Calculations on the (11-20) surface of Be3CdS3Se (R3m) (9.0 Å film) with GGA-PBE yield a calculated VBM–CBM gap of 1.75 eV.
Calculations on the (100) facet of SnSi2CGe2 (Imm2, orthorhombic) (5.4 Å film) with GGA-PBEsol yield a calculated VBM–CBM gap of 0.00 eV.
With PBE0@PBE, we obtain for the (11-20) facet of CdZnTe2 (R3m, rhombohedral) (6.6 Å film) a calculated VBM–CBM gap of 2.95 eV.
Calculations on a (11-20) thin film of ScYN2 (about 8 Å thick, with Bi for the outermost Sc) with GGA-PBEsol yield a calculated VBM–CBM gap of 1.24 eV.